Computed values

1. NiRu4V3 (I4/mmm, no. 139), (1 0 0) facet, 8.4 Å film: r2SCAN+rVV10 work function 4.9 eV
2. Rh2MgSi (Fm-3m, no. 225), (1 1 0) facet, 10.5 Å film: GGA-PBEsol work function 4.4 eV
3. Ga3RhSc2 (P6_3/mmc, no. 194), (10-10) facet, 9.1 Å film: GGA-PBEsol work function 3.5 eV
4. Ga2InBaGe (C2, no. 5), (1 0 0) facet, 7.2 Å film: r²SCAN work function 3.7 eV
5. RuRh2Pt6 (C2/m), (001) surface, 7.8 Å film: r²SCAN work function 4.7 eV
6. Pd4CaP2 (P4_2/mnm, no. 136), (0 0 1) facet, 7.4 Å film: rev-vdW-DF2 work function 4.4 eV
7. SrBa3 (C2/m, no. 12), (1 0 0) facet, 12.2 Å film: r2SCAN+D3(BJ)+SOC work function 2.3 eV
8. Ru (R-3m, no. 166), (0001) facet, 17.1 Å film: HISS work function 5.0 eV [experiment: Ru (P63/mmc): work function 5.52 eV (single crystal, (0001) face, photoemission)]
9. Rh2Pd3 (R-3m), (0001) surface, 11.1 Å film: r²SCAN work function 5.3 eV
10. La2Co2Ge2N (C2/m), (010) surface, 5.9 Å film: GGA-PBEsol work function 3.6 eV
11. SnAg4 (I4/m, no. 87), (1 1 0) facet, 4.6 Å film: MS-PBEl work function 3.9 eV
12. RhCo2Ni (I4/mmm), (100) surface, 3.6 Å film: r²SCAN work function 4.7 eV
13. GaAu2BaSi (P4/nmm, no. 129), (1 0 0) facet, 6.8 Å film: r²SCAN work function 3.4 eV
14. NbVCo2 (P4/mmm), (110) surface, 3.9 Å film: r²SCAN (remark: doubtful) work function 4.2 eV
15. CsCl-type CuGd, (1 1 0) facet, 14.6 Å film: r²SCAN work function 3.1 eV
16. ScSeS (P2_1, no. 4), (1 0 0) facet, 11.0 Å film: HSE06 (remark: doubtful: the cell's symmetry or starting geometry may have kept it from a lower structure) work function 4.5 eV
17. ZrGe3 (Cmcm, no. 63), (0 0 1) facet, 7.6 Å film: r²SCAN work function 4.4 eV
18. Mo4W2TaTi2 (C2/m, no. 12), (0 0 1) facet, 20.1 Å film: GGA-PBEsol work function 4.6 eV
19. CaLa2Ir (R-3m), (11-20) surface, 8.3 Å film: HSE12+SOC work function 2.8 eV
20. InAuAs2 (C2/m), (010) surface, 5.5 Å film: GGA-PBEsol work function 3.9 eV
21. SnPd5Te2 (I4/mmm, no. 139), sheet, 2 layers: r2SCAN+D3(BJ)-ATM+SOC work function 4.5 eV
22. PdSnSe3 (P21/m), sheet, 1 layer: rVV10 work function 5.3 eV
23. TiSc4N5 (I4/mmm, no. 139), (1 1 0) facet, 8.8 Å film: HSEsol (remark: doubtful) work function 2.4 eV
24. CeSbTe, (001) film, about 9 Å thick, with Se for the outermost Te: optPBE-vdW work function 4.6 eV
25. ZnPd2CoSc4 (R-3m, no. 166), (10-10) facet, 6.6 Å film: r2SCAN+rVV10 work function 3.5 eV
26. V2TiHfSe8 (C2/m, no. 12), sheet, 2 layers: r²SCAN work function 5.7 eV
27. CuAl2-type Cr2B, (1 0 0) facet, 7.6 Å film: GGA-PBEsol work function 3.9 eV [experiment: Cr2B (phase not stated): work function 2.46 eV (thermionic emission)]
28. BaMg2Ge2, (100) film, about 9 Å thick, with Cd for the outermost Mg: r²SCAN work function 3.3 eV
29. Ni2PdCoFe4 (I4mm, no. 107), (1 0 0) facet, 7.2 Å film: r²SCAN work function 4.6 eV
30. GaRh2La2 (Cmce, no. 64), (1 1 0) facet, 7.6 Å film: r2SCAN+SOC work function 3.1 eV
31. Mo3TaTi (Fmm2, no. 42), (1 1 0) facet, 10.4 Å film: BEEF-vdW work function 4.1 eV
32. Pt3Cu (P4/mmm), (110) surface, 9.7 Å film: vdW-DF2 work function 5.8 eV